Simulation summary

gas-phase reaction LaCp3 + HF → LaCp2F + CpH
functional: transition-state theory on r2SCAN-D4//PBE0-D3(BJ)
remark: not checked against measurements; the saddle lies below the separated products; the reactants first form a complex; the barrier from the reactants' complex may be much higher
log10 of the effective first-order rate constant in s⁻¹ for 100 Pa of coreactant at 300 °C: 6.8
log10 of the effective first-order rate constant in s⁻¹ for 100 Pa of coreactant at 400 °C: 6.3

gas-phase reaction SiHMe(OEt)2 + NH3 → SiHMe(NH2)(OEt) + EtOH
functional: transition-state theory on PBE0-D3(BJ)
remark: not checked against measurements; the barrier from the reactants' complex may be much higher
log10 of the effective first-order rate constant in s⁻¹ for 100 Pa of coreactant at 200 °C: -9.7
log10 of the effective first-order rate constant in s⁻¹ for 100 Pa of coreactant at 300 °C: -7.7
log10 of the effective first-order rate constant in s⁻¹ for 100 Pa of coreactant at 400 °C: -6.3

the gas-phase reaction MoI3 + SiH4 → MoHI2 + SiH3I
functional: transition-state theory on PBE0-D3(BJ)
remark: not checked against measurements; the saddle lies below the separated products; oxidative addition wasn't searched
log10 of the effective first-order rate constant in s⁻¹ for 100 Pa of coreactant at 200 °C: -0.9
log10 of the effective first-order rate constant in s⁻¹ for 100 Pa of coreactant at 300 °C: -0.2
log10 of the effective first-order rate constant in s⁻¹ for 100 Pa of coreactant at 400 °C: 0.3

gas-phase reaction SiMe3(NC4H8) + H2O → SiMe3(OH) + pyrrolidine, NC4H8: pyrrolidino
functional: transition-state theory on ωB97M(2)//PBE0-D3(BJ)
remark: not checked against measurements; the barrier from the reactants' complex may be much higher
log10 of the effective first-order rate constant in s⁻¹ for 100 Pa of coreactant at 200 °C: -7.4
log10 of the effective first-order rate constant in s⁻¹ for 100 Pa of coreactant at 300 °C: -5.8
log10 of the effective first-order rate constant in s⁻¹ for 100 Pa of coreactant at 400 °C: -4.6

gas-phase reaction Ge(OMe)4 + HF → GeF(OMe)3 + MeOH
functional: transition-state theory on PBE0-D3(BJ)
remark: not checked against measurements; the barrier from the reactants' complex may be much higher
log10 of the effective first-order rate constant in s⁻¹ for 100 Pa of coreactant at 200 °C: 0.0
log10 of the effective first-order rate constant in s⁻¹ for 100 Pa of coreactant at 300 °C: 0.5
log10 of the effective first-order rate constant in s⁻¹ for 100 Pa of coreactant at 400 °C: 0.8

the gas-phase reaction HfCp2Cl2 + HF → HfCp2FCl + HCl
functional: transition-state theory on ωB97M-V//PBE0-D3(BJ)
remark: not checked against measurements; the barrier from the reactants' complex may be much higher
log10 of the effective first-order rate constant in s⁻¹ for 100 Pa of coreactant at 200 °C: -0.1
log10 of the effective first-order rate constant in s⁻¹ for 100 Pa of coreactant at 300 °C: 0.3
log10 of the effective first-order rate constant in s⁻¹ for 100 Pa of coreactant at 400 °C: 0.6

gas-phase reaction Ga(NMe2)3 + HF → GaF(NMe2)2 + HNMe2
functional: transition-state theory on PBE0-D3(BJ)
remark: not checked against measurements; the reactants first form a complex; the barrier from the reactants' complex may be much higher; at the collision or kT/h limit
log10 of the effective first-order rate constant in s⁻¹ for 100 Pa of coreactant at 300 °C: 6.9

gas-phase reaction TeEt2 + H2O → TeEt(OH) + C2H6
functional: transition-state theory on CCSD(T)//PBE0-D3(BJ)
remark: not checked against measurements; the barrier from the reactants' complex may be much higher
log10 of the effective first-order rate constant in s⁻¹ for 100 Pa of coreactant at 200 °C: -27.6
log10 of the effective first-order rate constant in s⁻¹ for 100 Pa of coreactant at 300 °C: -22.2
log10 of the effective first-order rate constant in s⁻¹ for 100 Pa of coreactant at 400 °C: -18.5

gas-phase reaction WCp2H2 + HF → WCpH2F + CpH
functional: transition-state theory on r2SCAN-D4//PBE0-D3(BJ)
remark: not checked against measurements; the barrier from the reactants' complex may be much higher
log10 of the effective first-order rate constant in s⁻¹ for 100 Pa of coreactant at 200 °C: -10.8
log10 of the effective first-order rate constant in s⁻¹ for 100 Pa of coreactant at 300 °C: -8.3
log10 of the effective first-order rate constant in s⁻¹ for 100 Pa of coreactant at 400 °C: -6.6

gas-phase reaction TaCl5 + HF → TaFCl4 + HCl
functional: transition-state theory on r2SCAN-D4//PBE0-D3(BJ)
remark: not checked against measurements; the reactants first form a complex; the barrier from the reactants' complex may be much higher
log10 of the effective first-order rate constant in s⁻¹ for 100 Pa of coreactant at 200 °C: 4.7
log10 of the effective first-order rate constant in s⁻¹ for 100 Pa of coreactant at 300 °C: 4.4
log10 of the effective first-order rate constant in s⁻¹ for 100 Pa of coreactant at 400 °C: 4.3

the gas-phase reaction Sn(NMe2)4 + H2O → Sn(NMe2)3(OH) + HNMe2
functional: transition-state theory on PBE0-D3(BJ)
remark: not checked against measurements; the reactants first form a complex; the barrier from the reactants' complex may be much higher
log10 of the effective first-order rate constant in s⁻¹ for 100 Pa of coreactant at 200 °C: 3.3
log10 of the effective first-order rate constant in s⁻¹ for 100 Pa of coreactant at 300 °C: 3.3
log10 of the effective first-order rate constant in s⁻¹ for 100 Pa of coreactant at 400 °C: 3.3

gas-phase reaction Ge(hmds)2 + NH3 → Ge(NH2)(hmds) + SiMe3(NHSiMe3), hmds: bis(trimethylsilyl)amido
functional: transition-state theory on PBE0-D3(BJ)
remark: not checked against measurements; the barrier from the reactants' complex may be much higher
log10 of the effective first-order rate constant in s⁻¹ for 100 Pa of coreactant at 200 °C: -0.8
log10 of the effective first-order rate constant in s⁻¹ for 100 Pa of coreactant at 300 °C: -0.3
log10 of the effective first-order rate constant in s⁻¹ for 100 Pa of coreactant at 400 °C: 0.0

the gas-phase reaction In(OEt)3 + H2O → In(OH)(OEt)2 + EtOH
functional: transition-state theory on r2SCAN-D4//PBE0-D3(BJ)
remark: not checked against measurements; the saddle lies below the separated products; the reactants first form a complex; the barrier from the reactants' complex may be much higher; at the collision or kT/h limit
log10 of the effective first-order rate constant in s⁻¹ for 100 Pa of coreactant at 300 °C: 6.9

gas-phase reaction Ca(iPr-amd)2 + H2O → Ca(OH)(iPr-amd) + HiPr-amd, iPr-amd: N,N'-diisopropylacetamidinato
functional: transition-state theory on PBE0-D3(BJ)
remark: not checked against measurements; the saddle lies below the separated products; the reactants first form a complex; the barrier from the reactants' complex may be much higher
log10 of the effective first-order rate constant in s⁻¹ for 100 Pa of coreactant at 200 °C: 4.8
log10 of the effective first-order rate constant in s⁻¹ for 100 Pa of coreactant at 300 °C: 5.6
log10 of the effective first-order rate constant in s⁻¹ for 100 Pa of coreactant at 400 °C: 6.2

gas-phase reaction PEt3 + HF → PEt2F + C2H6
functional: transition-state theory on ωB97M(2)//PBE0-D3(BJ)
remark: not checked against measurements; the barrier from the reactants' complex may be much higher
log10 of the effective first-order rate constant in s⁻¹ for 100 Pa of coreactant at 200 °C: -24.6
log10 of the effective first-order rate constant in s⁻¹ for 100 Pa of coreactant at 300 °C: -19.7
log10 of the effective first-order rate constant in s⁻¹ for 100 Pa of coreactant at 400 °C: -16.3

gas-phase reaction Rh(iPr-amd)(chd) + NH3 → Rh(NH2)(chd) + HiPr-amd, chd: 1,3-cyclohexadiene, iPr-amd: N,N'-diisopropylacetamidinato
functional: transition-state theory on r2SCAN-D4//PBE0-D3(BJ)
remark: not checked against measurements; the saddle lies below the separated products; the barrier from the reactants' complex may be much higher
log10 of the effective first-order rate constant in s⁻¹ for 100 Pa of coreactant at 200 °C: -2.1
log10 of the effective first-order rate constant in s⁻¹ for 100 Pa of coreactant at 300 °C: 0.0
log10 of the effective first-order rate constant in s⁻¹ for 100 Pa of coreactant at 400 °C: 1.4

gas-phase reaction ZrF4 + H2S → ZrF3(SH) + HF
functional: transition-state theory on ωB97M(2)//PBE0-D3(BJ)
remark: not checked against measurements; the saddle lies below the separated products; the barrier from the reactants' complex may be much higher
log10 of the effective first-order rate constant in s⁻¹ for 100 Pa of coreactant at 200 °C: -3.2
log10 of the effective first-order rate constant in s⁻¹ for 100 Pa of coreactant at 300 °C: -2.1
log10 of the effective first-order rate constant in s⁻¹ for 100 Pa of coreactant at 400 °C: -1.3

gas-phase reaction ReO3Me + H2O → ReO3(OH) + CH4
functional: transition-state theory on CCSD(T)//PBE0-D3(BJ)
remark: not checked against measurements; the barrier from the reactants' complex may be much higher
log10 of the effective first-order rate constant in s⁻¹ for 100 Pa of coreactant at 200 °C: -14.4
log10 of the effective first-order rate constant in s⁻¹ for 100 Pa of coreactant at 300 °C: -11.4
log10 of the effective first-order rate constant in s⁻¹ for 100 Pa of coreactant at 400 °C: -9.3

the gas-phase reaction SiH3(NsBu2) + H2O → SiH3(OH) + HNsBu2
functional: transition-state theory on ωB97M-V//PBE0-D3(BJ)
remark: not checked against measurements; the barrier from the reactants' complex may be much higher
log10 of the effective first-order rate constant in s⁻¹ for 100 Pa of coreactant at 200 °C: -6.6
log10 of the effective first-order rate constant in s⁻¹ for 100 Pa of coreactant at 300 °C: -5.1
log10 of the effective first-order rate constant in s⁻¹ for 100 Pa of coreactant at 400 °C: -4.1

the gas-phase reaction W(NEt2)6 + H2O → W(NEt2)5(OH) + HNEt2
functional: transition-state theory on r2SCAN-D4//PBE0-D3(BJ)
remark: not checked against measurements; the barrier from the reactants' complex may be much higher
log10 of the effective first-order rate constant in s⁻¹ for 100 Pa of coreactant at 200 °C: -22.5
log10 of the effective first-order rate constant in s⁻¹ for 100 Pa of coreactant at 300 °C: -18.3
log10 of the effective first-order rate constant in s⁻¹ for 100 Pa of coreactant at 400 °C: -15.3

the gas-phase reaction B(OiPr)3 + H2O → B(OH)(OiPr)2 + iPrOH
functional: transition-state theory on r2SCAN-D4//PBE0-D3(BJ)
remark: not checked against measurements; the barrier from the reactants' complex may be much higher
log10 of the effective first-order rate constant in s⁻¹ for 100 Pa of coreactant at 200 °C: -7.0
log10 of the effective first-order rate constant in s⁻¹ for 100 Pa of coreactant at 300 °C: -5.3
log10 of the effective first-order rate constant in s⁻¹ for 100 Pa of coreactant at 400 °C: -4.2

gas-phase reaction TaMe5 + NH3 → TaMe4(NH2) + CH4
functional: transition-state theory on ωB97M-V//PBE0-D3(BJ)
remark: not checked against measurements; the barrier from the reactants' complex may be much higher
log10 of the effective first-order rate constant in s⁻¹ for 100 Pa of coreactant at 200 °C: -2.3
log10 of the effective first-order rate constant in s⁻¹ for 100 Pa of coreactant at 300 °C: -1.4
log10 of the effective first-order rate constant in s⁻¹ for 100 Pa of coreactant at 400 °C: -0.8

the gas-phase reaction VCl4 + H2O → VCl3(OH) + HCl
functional: transition-state theory on CCSD(T)//PBE0-D3(BJ)
remark: not checked against measurements; the barrier from the reactants' complex may be much higher
log10 of the effective first-order rate constant in s⁻¹ for 100 Pa of coreactant at 200 °C: -1.9
log10 of the effective first-order rate constant in s⁻¹ for 100 Pa of coreactant at 300 °C: -1.0
log10 of the effective first-order rate constant in s⁻¹ for 100 Pa of coreactant at 400 °C: -0.4

gas-phase reaction Ge2H6 + NH3 → GeH2(GeH3)(NH2) + H2
functional: transition-state theory on ωB97M(2)//PBE0-D3(BJ)
remark: not checked against measurements; the barrier from the reactants' complex may be much higher
log10 of the effective first-order rate constant in s⁻¹ for 100 Pa of coreactant at 200 °C: -19.8
log10 of the effective first-order rate constant in s⁻¹ for 100 Pa of coreactant at 300 °C: -15.7
log10 of the effective first-order rate constant in s⁻¹ for 100 Pa of coreactant at 400 °C: -12.8

gas-phase reaction InMe3 + HF → InMe2F + CH4
functional: transition-state theory on PBE0-D3(BJ)
remark: not checked against measurements; the barrier from the reactants' complex may be much higher
log10 of the effective first-order rate constant in s⁻¹ for 100 Pa of coreactant at 200 °C: 3.6
log10 of the effective first-order rate constant in s⁻¹ for 100 Pa of coreactant at 300 °C: 3.6
log10 of the effective first-order rate constant in s⁻¹ for 100 Pa of coreactant at 400 °C: 3.5

the gas-phase reaction Ga(OMe)3 + H2O → Ga(OH)(OMe)2 + MeOH
functional: transition-state theory on PBE0-D3(BJ)
remark: not checked against measurements; the saddle lies below the separated products; the reactants first form a complex; the barrier from the reactants' complex may be much higher
log10 of the effective first-order rate constant in s⁻¹ for 100 Pa of coreactant at 200 °C: 6.5
log10 of the effective first-order rate constant in s⁻¹ for 100 Pa of coreactant at 300 °C: 5.8
log10 of the effective first-order rate constant in s⁻¹ for 100 Pa of coreactant at 400 °C: 5.3

gas-phase reaction AlEt3 + NH3 → AlEt2(NH2) + C2H6
functional: transition-state theory on ωB97M-V//PBE0-D3(BJ)
remark: not checked against measurements; the barrier from the reactants' complex may be much higher
log10 of the effective first-order rate constant in s⁻¹ for 100 Pa of coreactant at 200 °C: 0.6
log10 of the effective first-order rate constant in s⁻¹ for 100 Pa of coreactant at 300 °C: 1.0
log10 of the effective first-order rate constant in s⁻¹ for 100 Pa of coreactant at 400 °C: 1.3

gas-phase reaction Sb(OiPr)3 + H2O → Sb(OH)(OiPr)2 + iPrOH
functional: transition-state theory on ωB97M-V//PBE0-D3(BJ)
remark: not checked against measurements; the barrier from the reactants' complex may be much higher
log10 of the effective first-order rate constant in s⁻¹ for 100 Pa of coreactant at 200 °C: -2.3
log10 of the effective first-order rate constant in s⁻¹ for 100 Pa of coreactant at 300 °C: -1.5
log10 of the effective first-order rate constant in s⁻¹ for 100 Pa of coreactant at 400 °C: -1.0

gas-phase reaction Ta(NMe2)5 + HF → TaF(NMe2)4 + HNMe2
functional: transition-state theory on PBE0-D3(BJ)
remark: not checked against measurements; the reactants first form a complex; the barrier from the reactants' complex may be much higher; at the collision or kT/h limit
log10 of the effective first-order rate constant in s⁻¹ for 100 Pa of coreactant at 200 °C: 6.9

gas-phase reaction HfCl4 + H2O → HfCl3(OH) + HCl
functional: transition-state theory on CCSD(T)//PBE0-D3(BJ)
remark: not checked against measurements; the barrier from the reactants' complex may be much higher
log10 of the effective first-order rate constant in s⁻¹ for 100 Pa of coreactant at 200 °C: 1.5
log10 of the effective first-order rate constant in s⁻¹ for 100 Pa of coreactant at 300 °C: 1.9
log10 of the effective first-order rate constant in s⁻¹ for 100 Pa of coreactant at 400 °C: 2.1

gas-phase reaction Nb(NEtMe)5 + NH3 → Nb(NH2)(NEtMe)4 + HNEtMe
functional: transition-state theory on PBE0-D3(BJ)
remark: not checked against measurements; the barrier from the reactants' complex may be much higher
log10 of the effective first-order rate constant in s⁻¹ for 100 Pa of coreactant at 200 °C: -2.0
log10 of the effective first-order rate constant in s⁻¹ for 100 Pa of coreactant at 300 °C: -1.3
log10 of the effective first-order rate constant in s⁻¹ for 100 Pa of coreactant at 400 °C: -0.8

gas-phase reaction WBr4 + SiH4 → WHBr3 + SiH3Br
functional: transition-state theory on CCSD(T)//PBE0-D3(BJ)
remark: not checked against measurements; oxidative addition wasn't searched
log10 of the effective first-order rate constant in s⁻¹ for 100 Pa of coreactant at 200 °C: -5.8
log10 of the effective first-order rate constant in s⁻¹ for 100 Pa of coreactant at 300 °C: -4.2
log10 of the effective first-order rate constant in s⁻¹ for 100 Pa of coreactant at 400 °C: -3.0